Compound, Space group, Case, Method, Result
CdHfPd2, Fm-3m, -, SCAN, mean atomic volume 17 A^3/atom
Mo8Cr, I4/mmm, -2% biaxial strain in the (001) plane, PET-OMAD-S (machine-learned potential), mean atomic volume 15 A^3/atom
Sc2NiGa, P4/mmm, -, DFT (LDA), average DOS within approximately ±0.2 eV of the Fermi level 0.622 states/eV per atom; mean Fermi velocity ⟨vF⟩ 3.667 10⁵ m/s
Al5PAs3Sb, C222, C2 order with 40% unlike pairs, GFN1-xTB (tight binding), mean atomic volume 22 A^3/atom
BaTiAs2, P63/mmc, -, DFT-r2SCAN, density ρ 5.638 g cm⁻³; average distance from each atom to its closest neighbor 2.801 Å; cell length a 3.965 Å; lattice constant c 14.49 Å; ⟨d⟩ from the Ti site to its 6 NNs 2.661 Å
TlPbBr3, R-3c, -, PET-OMAD-S (machine-learned potential), softest optical mode frequency at q = 0 (negative if unstable) -36.77 cm-1
MnFe3Ni8, Fmmm, -, DFT-PBEsol, bulk modulus K 203 GPa
TiWMn, I4mm, -1% biaxial strain in the (110) plane, SCAN, average DOS within approximately ±0.2 eV of the Fermi level 0.426 states/eV per atom; mean Fermi velocity ⟨vF⟩ 5.507 10⁵ m/s